Simulation summary

amorphous In-Ga oxide (In:Ga = 3:1), Ga atom (bonded to 5 O; 3.90 Å from the defect) at an O vacancy (charge +2; the missing O was bonded to 3 In; nearest metals In at 2.3 Å, In at 2.4 Å, In at 2.5 Å, In at 2.8 Å and Ga at 3.7 Å) | LAK on r2SCAN geometries (remark: such values missed their lab check; a learned potential made the glass; the sign means little, as η is near 1) | quadrupole coupling C_Q of ⁷¹Ga 28.0 MHz
gas-phase reaction CoCp(CO) + SiH(OSiH3)3 → CoH(Si(OSiH3)3)Cp(CO), second reactant: a molecular model of a hydride; surface modeled: silica | ωB97X-D3(BJ) (remark: the bond is only partly broken in the product) | Hirshfeld charge on the Co in the product -0.02 e
amorphous HfO2 film surface with an areal OH density of 6.7/nm², reaction O-H* + Hf(OtBu)4 → O-Hf(OtBu)3* + tBuOH (Hf(OtBu)4 = tetrakis(tert-butoxo)hafnium) at a full inhibitor layer of butanethiol (bound by BuSH + OH* → C4H9S* + H2O; 3.3 per nm²), A = 1.19 nm², P = 10 Pa | transition-state theory on optB88-vdW//r2SCAN+rVV10 (remark: not checked against measurements; a surface atom is drawn up, over an unknown barrier; an unconfirmed saddle; crowded by its periodic images; one patch of a glass that a learned potential made; with estimated vibrations) | log10 of the net rate per site in s⁻¹, ignoring competing reactions (150 °C) -9.6 | log10 of the net rate per site in s⁻¹, ignoring competing reactions (250 °C) -8.9 | log10 of the net rate per site in s⁻¹, ignoring competing reactions (350 °C) -8.7
interstitial C at the coincidence interface of C54 TiSi2(001) with Ta-terminated WC-type TaN(0001), one solute atom per 1.38 nm², matched at 7:19 surface cells, rotated by 4.2°, TaN strained by -1.2% and -1.8%, with a the shortest axis and c the longest | DFT (PBEsol) (remark: the same calculation in r2SCAN missed its lab check; an idealized interface, with no sites tried inside the TaN; the conductor would break within itself first) | Rice-Wang change in the work of separation per solute atom (negative if embrittling) (solute on the TaN fracture surface) 0.19 eV